DFT results

| Compound | Symmetry | Functional | Result |
|---|---|---|---|
| LaMgPdGe2 | I-4m2 | r²SCAN | mean Bader basin volume (La) 22.6 Å³; mean Bader basin volume (Mg) 6.0 Å³; mean Bader basin volume (Pd) 23.5 Å³; mean Bader basin volume (Ge) 24.6 Å³ |
| alpha-CaSiO$_3$ | C2/c | r²SCAN | mean Bader basin volume (Ca) 12.0 Å³; mean Bader basin volume (Si) 2.9 Å³; mean Bader basin volume (O) 17.0 Å³ |
| Al$_2$Ti$_5$C$_3$ MAX phase | - | r²SCAN | mean Bader basin volume (Ti) 9.6 Å³; mean Bader basin volume (Al) 22.6 Å³; mean Bader basin volume (C) 12.8 Å³ |
| BaSr2GaO4F | I4/mcm | r²SCAN | mean Bader basin volume (Ba) 22.9 Å³; mean Bader basin volume (Sr) 15.6 Å³; mean Bader basin volume (Ga) 9.0 Å³; mean Bader basin volume (O) 15.0 Å³; mean Bader basin volume (F) 13.0 Å³ |
| GaPSe$_2$S$_2$ | C2 | r2SCAN+rVV10 | mean Bader basin volume (Ga) 13.6 Å³; mean Bader basin volume (P) 12.6 Å³; mean Bader basin volume (Se) 30.9 Å³; mean Bader basin volume (S) 27.9 Å³ |
| intermetallic Y$_6$RhBi$_2$ | P$\bar{6}$2m | r2SCAN+rVV10 | mean Bader basin volume (Y) 20.3 Å³; mean Bader basin volume (Rh) 41.1 Å³; mean Bader basin volume (Bi) 44.2 Å³ |
| SnCuYSe$_2$S | Cmcm | r²SCAN | mean Bader basin volume (Y) 14.5 Å³; mean Bader basin volume (Cu) 13.7 Å³; mean Bader basin volume (Sn) 22.9 Å³; mean Bader basin volume (Se) 29.7 Å³; mean Bader basin volume (S) 25.1 Å³ |
| CoZn | P4/mmm | r²SCAN | mean Bader basin volume (Co) 12.2 Å³; mean Bader basin volume (Zn) 11.9 Å³ |
| MgZnPtO$_4$ (magnesium zinc platinum oxide) | Imma | r²SCAN | mean Bader basin volume (Mg) 4.4 Å³; mean Bader basin volume (Zn) 11.0 Å³; mean Bader basin volume (Pt) 12.5 Å³; mean Bader basin volume (O) 12.2 Å³ |
| intermetallic ScCo$_2$In | Pmma | r²SCAN | mean Bader basin volume (Sc) 12.0 Å³; mean Bader basin volume (Co) 14.2 Å³; mean Bader basin volume (In) 25.9 Å³ |
| ZrTaMnRu | P4mm | r²SCAN | mean Bader basin volume (Zr) 13.3 Å³; mean Bader basin volume (Ta) 14.5 Å³; mean Bader basin volume (Mn) 15.5 Å³; mean Bader basin volume (Ru) 19.8 Å³ |
| BaSrHf₂O₆ | I-42m | r²SCAN | mean Bader basin volume (Ba) 21.6 Å³; mean Bader basin volume (Sr) 17.0 Å³; mean Bader basin volume (Hf) 9.8 Å³; mean Bader basin volume (O) 13.9 Å³ |